Q: What does PET-OMat-S (machine-learned potential) give for a sheet of MgSnIBr5 (remark: doubtful: the cell and its end members may not have kept one structure)?
A: The ΔE_mix vs. isostructural 2D MgSnBr6 and 2D MgSnI6 is 2.396 meV per atom.